Computed values

When the reaction Mo((CH3)3CN)2(N(CH3)2)2* → Mo(CH3C(CH2)(CH3)N)((CH3)3CN)(N(CH3)2)2* + H* on Mo(110) precovered with 9.1 NH per nm² (slab area 1.75 × 10⁻¹⁴ cm² per cell) is calculated with optB88-vdW//rev-vdW-DF2 (remark: the same calculation in rev-vdW-DF2 missed its lab check on clean surfaces' barriers; the layer rearranges into a higher form than its reference, and a lower one may exist; getting through the layer probably has a higher barrier), the apparent activation energy relative to the gas-phase reactant is -0.57 eV.
We ran RPBE//rev-vdW-DF2 on the reaction NH3* → NH2* + H* on Ru(0001) precovered with 9.8 CH per nm² (1.02 nm² cell) (remark: the barrier may be too high, as the path starts above the reactants' lowest state; any barrier to entering the layer is left out) and found that its apparent activation energy relative to the gas-phase reactant is 0.96 eV.
We ran RPBE//rev-vdW-DF2 on the reaction Rh(acac)(cod)* → Rh(cyclo[CH2CH2CHCHCH2CHCHCH])(acac)* + H* on Rh(111) precovered with 2.5 CH3 per nm² (1.57 nm² cell, acac: acetylacetonate, cod: 1,5-cyclooctadiene) (remark: the search may have missed a lower arrangement of the layer; any barrier to entering the layer is left out) and found that its apparent activation energy relative to the gas-phase reactant is 1.59 eV.
We ran optB88-vdW//rev-vdW-DF2 on the reaction Cu(iPr-amd)* → Cu(CH3CH(CH2)NC(CH3)NCH(CH3)CH3)* + H* on Al-terminated θ-CuAl2(001) precovered with 3.8 CH3 per nm² (1.83 nm² cell, iPr-amd: N,N'-diisopropylacetamidinate) (remark: the same calculation in rev-vdW-DF2 missed its lab check on clean surfaces' barriers; the surface itself rearranges; the search may have missed a lower arrangement of the layer) and found that its apparent activation energy relative to the gas-phase reactant is -2.82 eV and its transition-state energy relative to that on the clean surface, both referenced to the gas phase is 0.10 eV.
When the elementary step *NH3 → *NH2 + *H on Ir(111) in the presence of 1.2 adsorbed MeCp per nm² (slab area 1.61 × 10⁻¹⁴ cm² per cell) is calculated with r²SCAN+rVV10//rev-vdW-DF2 (remark: the same calculation in rev-vdW-DF2 missed its lab check on clean surfaces' barriers; any barrier to entering the layer is left out), the apparent activation energy relative to the gas-phase reactant is 0.09 eV.